Calculations on As3 Ga2 In2 P1 (space group #216) with r²SCAN yield a calculated bandgap of 0.32 eV.